Q: What does r2SCAN give for a neutral vacancy on the Ta sublattice in L21 Co$_{2}$TaAl (Ta-rich regime) (remark: ends as Co on Ta's site beside a vacancy of Co)?
A: The defect formation energy is 3.6 eV.

Q: What does r2SCAN give for a random mixed crystal of Pd$_{0.762}$Mg$_{1.238}$Si (Fm-3m) (remark: The cell didn't keep the structure that is given, since its atoms moved up to 1.2 Å from their sites, so its values are those of a distorted form)?
A: The average volume per atom is 19 Å³/atom.

Task: estimate the r²SCAN+rVV10 result for the (110) surface of Ag2HgSnTe4 (I-42m) (ending in Ag2Te2 over HgSnTe2).
Answer: work function 5.4 eV

Task: estimate the r2SCAN result for a neutral vacancy on the B sublattice in chalcopyrite CuBSe$_{2}$ (I-42d) (B-rich regime).
Answer: defect formation energy 0.7 eV

Task: estimate the r2SCAN result for the (10-11) rhombohedral rhodium trifluoride surface (R-3c) (top layer a half-occupied layer of Rh, then F).
Answer: surface energy σ 1.3 J/m2

Q: What does r2SCAN give for the (110) orthorhombic Fe$_{5}$Ir surface (Cmmm) (top layer a half-occupied layer of Fe, then Fe, Fe and Ir)?
A: The magnetic moment within the atomic spheres of the uppermost Fe atoms is 3.07 μB and the magnetic moment within the atomic spheres of the uppermost Ir atoms is 0.75 μB.

Q: What does DD-RSH-CAM give for a vacancy on the Se sublattice in rock-salt calcium selenide (Fm-3m) (remark: further charges may be stable)?
A: The (+1/+2) level relative to the valence band maximum is 1.70 eV, the (+1/+2) level's depth below the conduction band minimum is 1.90 eV, the (0/+1) level relative to the valence band maximum is 2.73 eV and the (0/+1) level's depth below the conduction band minimum is 0.87 eV.

Task: estimate the HSE06 result for a H interstitial in orthorhombic Ba$_{2}$Nb$_{2}$O$_{7}$ (Cmc2$_{1}$).
Answer: (0/+1) level relative to the valence band maximum 3.60 eV and (0/+1) level's depth below the conduction band minimum 0.65 eV

Task: estimate the r2SCAN result for the (0001) trigonal Mg$_{3}$Nb$_{6}$O$_{11}$ surface (P-3m1) (top layer Mg, then Mg and 3 O).
Answer: work function 3.5 eV

Task: estimate the r2SCAN result for a random mixed crystal of Sc$_{0.1}$Y$_{0.9}$VO$_{4}$ (I4$_{1}$/a).
Answer: mixing enthalpy ΔH$_{mix}$ 3.5 meV per atom, Ω (regular solution model) 0.232 eV per shared site, theoretical density 4.73 g/cm³ and relative volume deviation from Vegard's law 0.0 %

Task: estimate the r2SCAN result for the (100) triclinic Cu$_{4}$P$_{3}$Se$_{4}$ surface (P-1) (top layer Cu, then P, from the bulk band edges).
Answer: E$_{vac}$ − E$_{VBM}$ 5.4 eV

Q: What does r2SCAN give for Ti on Ga's site next to interstitial H in beta-Ga2O3 (C2/m)?
A: The (+1/+2) level relative to the valence band maximum is 2.60 eV.

Q: What does r²SCAN with HSE06 band edges give for substitutional Al on the Mg site in ordered inverse spinel magnesium orthotitanate (4a site (0, 0.25, 0), most favorable growth conditions for the defect) (remark: further charges may be stable)?
A: The defect formation energy ΔH$_{D}$,q (q = +1, E$_{F}$ = E$_{V}$) is -4.00 eV and the defect formation energy ΔH$_{D}$,q (q = 0, E$_{F}$ = E$_{V}$) is 0.01 eV.

Q: What does r2SCAN give for a random alloy of CuAl0.233Sc0.767O2 (P63/mmc)?
A: The mean first-shell distance R for Al–O pairs is 1.95 Å and the mean first-shell distance R for Sc–O pairs is 2.11 Å.

Q: What does HSE06 give for the S-Cd pair (S$_{N}$–Cd$_{Ga}$) in gallium(III) nitride?
A: The μ$_{spin}$(q = +1) is 1 μB and the μ$_{spin}$(q = 0) is 0 μB.

Q: What does r2SCAN give for the (100) cubic DyPtSb surface (F-43m) (top layer a half-occupied layer of Pt, then DySb)?
A: The surface energy σ is 1.2 J/m2.

Task: estimate the HSE06 result for the (110) monoclinic Cu$_{2}$Al$_{2}$Se$_{3}$S surface (C2) (top layer Cu, then Se, from the bulk band edges).
Answer: E$_{vac}$ − E$_{VBM}$ 5.9 eV

Task: estimate the r²SCAN+U result for NASICON-type MnTi$_{4}$(PO$_{4}$)$_{6}$.
Answer: ΔE$_{f}$ -2.8 eV per atom

Q: What does r²SCAN with HSE06 band edges give for Na on Ca's site in Ca2Sn (Pnma) (site 4c at 0.16 0.25 0.57, in the growth that favours it most)?
A: The defect formation energy ΔH$_{D}$,q (q = 0, E$_{F}$ = E$_{V}$) is 0.13 eV and the defect formation energy ΔH$_{D}$,q (q = -1, E$_{F}$ = E$_{V}$) is 0.14 eV.

Task: estimate the r2SCAN result for the (10-11) trigonal Eu$_{3}$Cu$_{2}$Zn$_{2}$P$_{4}$ surface (P-3m1) (top layer Eu (out of EuP), then Cu, P (out of EuP) and P).
Answer: surface energy σ 1.0 J/m2

Q: What does r²SCAN+U give for the (110) tetragonal Rb$_{3}$CrF$_{7}$ surface (P4/mbm) (top layer a half-occupied layer of Rb$_{2}$F$_{2}$, then Rb, from the bulk band edges)?
A: The E$_{vac}$ − E$_{VBM}$ is 6.2 eV.

Task: estimate the r2SCAN result for the (011̄2) surface of SmAu₃Al₇ (R3̄c) (outermost layer Al, subsurface Al and AuAl).
Answer: work function 4.0 eV

Q: What does r2SCAN give for the (01-12) rhombohedral Co$_{2}$Sn$_{3}$Te$_{3}$ surface (R-3) (top layer a half-occupied layer of Sn, then Te, from the bulk band edges)?
A: The electron affinity (EA) is 3.9 eV.

Task: estimate the r2SCAN result for the (100) cubic TiFe$_{4}$Sn surface (F-43m) (top layer Sn, then 2 Fe).
Answer: work function 4.6 eV